Computed values

crystal	space group	system	functional	remark	computed electronic band gap [eV]
AgF₂H	R3̄m	at 8 GPa	GLLB-SC	-	3.42
Sr₃NiNb₂O₉ (strontium nickel niobium oxide)	P3̄m1	-	hybrid DFT (HSE06)	-	3.97
C4H12Br4CuN2	C2/c	at 9 GPa	HISS	-	2.33
C2Cl3N	P21/c	at 1.5 GPa	mTASK	-	5.85
C20H16Br2	P-1	at 4.5 GPa	r2SCAN+D3(BJ)	-	2.86
NiSn₄ intermetallic	P3₁21	on the lattice of IrSn4	rev-vdW-DF2	-	0.00
ZrPd₂Ga intermetallic	P6₃/mmc	-	TPSS	-	0.00
Zr₂CoZn intermetallic	P4/mmm	-	DFT (LDA)	not the ground state; doubtful	0.00
PdNiSn intermetallic	P4/nmm	-	DFT (LDA)	-	0.00
LiAgScAlSe₄	Ama2	-	DFT-PBEsol	-	0.47
TiNb5NiPt	Pmm2	-1.5% biaxial strain in the (100) plane	DFT-PBEsol	-	0.00
BaGa2O4	Pnma	-	GW (G0W0@PBE)	-	3.67